Calculated properties

With r2SCAN molecular dynamics, we obtain for one impact of a neutral 25 eV Ar atom on bare amorphous InGaZnO4 (incident along the normal, aimed at a point 0.1 Å from the middle of the widest gap between the top atoms, on a line that passes 1.13 Å from O 1.8 Å below the top and 1.83 Å from Zn 2.4 Å below the top, slab at 0 K) (remark: the total energy wasn't well conserved; one trajectory, not a mean; a learned potential made the glass) a residual kinetic energy of the retained atoms when the run ends at 474 fs of 6.06 eV, a net potential energy gained by the end of the 474 fs simulation of 8.94 eV and an energy lost to the surrounding solid (modeled as damping) by the end of the simulation at 474 fs of 7.78 eV. With r2SCAN molecular dynamics, we obtain for one impact of a neutral 5 eV H atom on bare p(2×2)-reconstructed Si$_{0.5}$Ge$_{0.5}$(100) surface with buckled dimers (incident along the normal, on a line that passes 0.80 Å from Ge at the top and 1.81 Å from Ge 1.5 Å below the top, slab at 0 K) (remark: the error in the total energy is over a tenth of the energy lost; one trajectory, not a mean) a residual kinetic energy of the retained atoms when the run ends at 98 fs of 0.10 eV, a net potential energy gained by the end of the 98 fs simulation of 0.17 eV and an energy lost to the surrounding solid (modeled as damping) by the end of the simulation at 98 fs of 0.01 eV.